Calculated properties

At the a collision-limit estimate on CCSD(T)//PBE0-D3(BJ) level, the gas-phase reaction InCl2Br → InCl2 + Br (remark: not checked against measurements) shows an upper-bound log10 k(p→∞) at 200 °C, with k in s⁻¹ of -17.5, an upper-bound log10 k(p→∞) at 300 °C, with k in s⁻¹ of -11.5 and an upper-bound log10 k(p→∞) at 400 °C, with k in s⁻¹ of -7.3.

According to r2SCAN ΔSCF on r2SCAN+rVV10 geometries, a Cl atom (in C2H5Cl3Mo; bonded to Mo; accepting an H bond from O) of the adsorbed product of the step O-MoCl4* + BEt3 → O-MoEtCl3* + BEt2Cl (earlier: MoCl5 binds at O-H and loses Cl as HCl) on hydroxylated α-cristobalite SiO₂(101) (single silanols, 4.9 OH/nm²) (θ = 0.61 nm⁻²) (remark: its lab check passed, but had no case like this; the product may have lower forms) has a Cl 2p3/2 binding energy (referenced to the vacuum level of the adsorbate-free surface, calibrated to one measured line) of 205.22 eV.

According to HSE06 on r2SCAN+rVV10 geometries, monoclinic (P21/c) HfO2 with La on 12.5% of the cation sites and F on 6.25% of the anion sites (stress-free, one quasi-random Hf28La4O60F4 cell) (remark: not checked against measurements) has a HOMO offset relative to the polar orthorhombic Pca2_1 phase, with levels aligned at the anions of -0.04 eV and an anion-aligned conduction band edge, with the polar Pca21 phase's conduction band edge as zero of -0.02 eV.

At the r2SCAN-D4//ωB97X-D3(BJ) level, the gas-phase dissociative ionization e⁻ + Si(OEt)3 → Si(OEt)2⁺ + OEt + 2 e⁻ (remark: not checked against measurements; a structure keeps a stray imaginary mode) shows a thermochemical threshold at 0 K of 10.88 eV.